| crystal | space group | case | theory | result |
|---|---|---|---|---|
| NbMoSe4 | Cm, #8 | uniaxial ε_[100] = +1.5%, ε_⊥ = 0 | r2SCAN+D3(BJ) | average distance from each atom to its closest neighbor 2.547 Å; min. Nb–1NN distance 2.570 Å; longest center-to-vertex distance in the Nb coordination polyhedron 2.595 Å |
| Ti2MnIr | P4/mmm | on the lattice of Ti2MnCo | GGA-PBEsol | average distance from each atom to its closest neighbor 2.510 Å; mean distance d_avg of the 8 nearest atoms from the Ir site 2.595 Å |
| ordered AlP0.875As0.125 | R3m, #160 | +1.5% equibiaxial strain in (0001), other strain components zero | GGA-PBE | average distance from each atom to its closest neighbor 2.402 Å; min. As–1NN distance 2.457 Å; longest center-to-vertex distance in the As coordination polyhedron 2.488 Å |
| ZrFe6Ge6 | P6/mmm, #191 | +1.5% shear deformation between [1-100] and [11-20] | GGA-PBE | average distance from each atom to its closest neighbor 2.523 Å; min. Ge–1NN distance 2.486 Å; longest center-to-vertex distance in the Ge coordination polyhedron 2.771 Å |
| ordered Ge0.9Si0.1 | I-4m2, #119 | +1.5% shear deformation between [100] and [001] | GGA-PBEsol | average distance from each atom to its closest neighbor 2.434 Å; min. Ge–1NN distance 2.408 Å; longest center-to-vertex distance in the Ge coordination polyhedron 2.463 Å |
| AlB5N6 | Cm, #8 | +2.4% equibiaxial strain in (001), other strain components zero | DFT-LDA | average distance from each atom to its closest neighbor 1.583 Å; min. B–1NN distance 1.510 Å; longest center-to-vertex distance in the B coordination polyhedron 1.679 Å |
| Mg3CdZn2Se6 | P3m1, #156 | in the unit cell of Mg3CdZn2S6 | GGA-PBEsol | average distance from each atom to its closest neighbor 2.396 Å; mean distance d_avg of the 4 nearest atoms from the Se site 2.420 Å |
| Fe2CoPdB2 | Cm, #8 | in the unit cell of Fe2CoNiB2 | GGA-PBEsol | average distance from each atom to its closest neighbor 2.066 Å; mean distance d_avg of the 15 nearest atoms from the Pd site 2.456 Å |